| crystal | case | theory | stockholder spin population of the MeS ligand |
|---|---|---|---|
| gaseous Ti(NMe2)3(SMe)⁻ | doublet, anion of: tris(dimethylamido)(methanethiolato)titanium | ωB97X-D3(BJ) | 0.04 |